First-principles data

Compound	Symmetry	Theory	Vibrational contribution to the free energy at 50 K [meV per atom]	Vibrational contribution to the free energy at 100 K [meV per atom]	Vibrational contribution to the free energy at 200 K [meV per atom]	Vibrational contribution to the free energy at 298 K [meV per atom]	Vibrational contribution to the free energy at 600 K [meV per atom]	Vibrational contribution to the free energy at 1000 K [meV per atom]
MgTe	Pmmn	r2SCAN+rVV10	27	21	-4	-40	-193	-455
Li3SbS3	Pna2_1	r2SCAN	42	39	25	0.0	-115	-326
MoCrSr2O6	C2/m	r2SCAN+U	61	60	50	32	-61	-239
WSr3O6	P2_1/c	r2SCAN	56	53	40	19	-84	-278
C6H6Br3N	P2_1/m	r2SCAN+rVV10	188	186	176	163	99	-25
LaY7O12	I212121	r2SCAN	58	56	47	30	-61	-238
Sb2Se3	P21/c	r2SCAN+rVV10	21	14	-14	-54	-219	-498
VTa2F12	P-1	r2SCAN+U+rVV10	56	53	39	17	-90	-287
Nb4CaO11	P6_322	r2SCAN	68	67	58	42	-43	-211
CoSb2O6	P42/mnm	r2SCAN+U	74	73	66	52	-25	-182
LiYW2O8	P2/c	r2SCAN	71	69	60	43	-43	-213
Ba2AgSbO6	I4/m	r2SCAN	52	49	36	13	-94	-293
TaCuO3	C2/m	r2SCAN	63	61	48	28	-71	-257
MoCs2Cl6	Fm-3m	r2SCAN+U+rVV10	25	19	-7	-43	-199	-464
CuH10C10P2O2I	C2	r2SCAN+rVV10	189	187	179	166	107	-11
PtLi8O6	R-3	r2SCAN	78	78	72	61	-7	-152
TlTeF5	Pnma	r2SCAN+rVV10	41	35	14	-16	-149	-384
MgCdPu2O8	Cmmm	r2SCAN	58	56	45	27	-69	-252
AlCdAsSe	R3m	r2SCAN+rVV10	33	28	7	-24	-161	-402
WFeSi	F-43m	r2SCAN	51	49	39	20	-77	-263
α-PbO2-type SnO2	-	r2SCAN	72	71	63	49	-30	-189
Rb2Mn(SO4)2·6H2O	P21/c	r2SCAN+U	169	167	158	143	71	-67
MoBaO3	C222_1	r2SCAN+U	55	52	38	16	-89	-285
ZnMgO2	Pmc2_1	r2SCAN	67	66	58	42	-40	-206
SnCrGaO6	P4_2nm	r2SCAN+U	72	71	64	50	-28	-185
Ta4CN	C2/m	r2SCAN	55	53	39	17	-87	-283
KSH	P2_1/m	r2SCAN	83	79	60	31	-93	-311
Cu9BaSi4	I4/mcm	r2SCAN	35	32	16	-10	-134	-356
MoZrCa2O6	P2_1/c	r2SCAN+U	62	60	52	35	-53	-226
Sr3O2(SO4)	Cmc21	r2SCAN	69	65	51	29	-73	-263
LaMgSi2	I41/amd	r2SCAN	39	37	22	-3	-120	-334
C6H15BrN3NaO3	P31c	r2SCAN+rVV10	224	223	218	210	165	70